Calculated properties

PBEsol run on Ru4AsP [P4mm], Sn substituting for As, 1 in 4 finished: D(E) averaged from about 0.4 eV below to about 0.4 eV above EF = 0.997 states/eV per atom
r2SCAN+rVV10 run on BaMgNNa2O8P [P3, no. 143] finished: calculated energy gap = 4.99 eV
PBEsol run on C3GePb4 [P-43m, no. 215] finished: calculated energy gap = 0.00 eV
LDA run on ordered Si1.5Sn0.25Ge0.25C [P1, no. 1] (remark: doubtful: the cell and its end members may not have kept one structure) finished: formation energy referenced to the P21 phases of Si3C2Ge and Si3C2Sn = 14.96 meV per atom
PBE run on ordered Nb0.8Ta0.2N [Amm2, no. 38] finished: enthalpy of formation = -1.16 eV per atom
PBE run on CCr2NNb2(110) slab [P4mm, no. 99], 6.4 Å thick layer (remark: doubtful) finished: D(E) averaged from about 0.2 eV below to about 0.2 eV above EF = 0.601 states/eV per atom
PBE run on Co3Ir [Pm-3m] finished: cell volume per atom = 11.9 A^3/atom
PET-MAD-S 1.6+D3(BJ) (machine-learned potential) run on ordered BiSbSe1.5S1.5 [Pm, no. 6] finished: bulk modulus K = 37 GPa
PBE0@PBE run on ordered AlSe0.5S0.5(100) slab [Pmn2_1, no. 31], 11.2 Å thick layer finished: CBM depth below vacuum = 3.47 eV
LDA run on 1T-Te2V finished: magnetic moment = 0.00 Bohr magnetons per atom
r2SCAN+D3(BJ) run on Li3Ga2 [R-3m], (0001) surface, 4.6 Å film finished: surface energy = 0.89 J/m^2
PBE run on B20 CoSi [P213], Fe substituting for Co, 1 in 16 (remark: doubtful: the moment doesn't fit the electron count, so bands are partly filled on this k-mesh) finished: net magnetic moment of the simulation cell (spin only) = 0.579 μB, largest single-site spin moment (m_max) = 0.274 μB
PBE run on zinc-blende GaAs [F-43m], (110) surface, 14.3 Å film finished: surface energy = 0.57 J/m^2; vs observed: surface energy = 0.86 J/m² (zinc-blende, (110) face)
HSE06@PBE run on ordered Zn0.5Cd0.5CO3 [R-3, no. 148] finished: calculated energy gap = 5.27 eV
MACE-MPA-0 (machine-learned potential) run on Pb4S2Se3Sn [C2/m, no. 12], neutral interstitial O, relative to the pure elements, supercell of 30 atoms finished: energy of formation = -0.80 eV
PBE+D3(BJ) run on ordered KMg0.5Zn0.5F3 [Fm-3m, no. 225] (remark: doubtful) finished: hole effective mass (harmonic mean over directions) = 4.519 m_e
SevenNet-0+D3(BJ) (machine-learned potential) run on O2Si [I4_1/amd, no. 141], Ge substituting for Si, 1 in every 10 substituted finished: ΔE_sub = 3.36 eV
MACE-MPA-0 (machine-learned potential) run on SnGe2C3 [Imm2] finished: enthalpy of formation = 0.51 eV per atom
HSE06@PBE run on defect stannite HgIn2Te4 finished: calculated energy gap = 1.06 eV; vs observed: band gap = 0.9 eV (defect stannite, single crystal, 300 K, direct, E perpendicular to c, electroreflectance)
rev-vdW-DF2 run on CdI2-type FeI2, neutral native Fe interstitial, 24 atoms per supercell finished: D(E) averaged from about 0.4 eV below to about 0.4 eV above EF = 0.904 states/eV per atom, spin polarization near the Fermi level = -28.29 %, net magnetic moment of the simulation cell (spin only) = 5.249 μB, largest single-site spin moment (m_max) = 3.302 μB
RPBE run on AuPb4Pd [I422, no. 97] finished: D(E) averaged from about 0.4 eV below to about 0.4 eV above EF = 0.475 states/eV per atom, highest Γ-point phonon frequency of the simulation cell = 121.1 1/cm
PBEsol run on chalcopyrite AlCuS2(110) slab, 5.7 Å thick layer finished: E_vac − E_VBM = 5.69 eV
LDA run on ilmenite-type LiNbO3 [R-3] finished: calculated maximum bandgap in the neighbourhood of the Fermi energy = 3.878 eV, calculated energy gap between occupied and unoccupied states = 3.878 eV; vs observed: LiNbO3 (trigonal, R3c): band gap = 4.0 eV
HSE06 run on B2Mg2O5 [P-1, no. 2] finished: calculated maximum bandgap in the neighbourhood of the Fermi energy = 6.957 eV, calculated energy gap between occupied and unoccupied states = 6.957 eV